* AuLaO3 in Ama2, on the lattice of LaCuO3: SevenNet-l3i5 (machine-learned potential) bulk elastic modulus 135 GPa